{"formula": "WTi2HfS8", "sg": "P-6m2", "xc": "PBE+D3(BJ)", "E_f [eV atom⁻¹]": -1.21}
{"formula": "YScV2O6", "sg": "P-3m1", "xc": "GGA-PBEsol", "remark": "doubtful: it includes the strain energy of another functional's geometry", "E_f [eV atom⁻¹]": -2.91}
{"formula": "SnSiO4", "sg": "R-3m", "xc": "WC", "remark": "doubtful: it includes the strain energy of another functional's geometry", "E_f [eV atom⁻¹]": -1.98}
{"formula": "Li4TaCo3O8", "sg": "R-3m", "xc": "GGA-PBEsol", "E_f [eV atom⁻¹]": -1.78}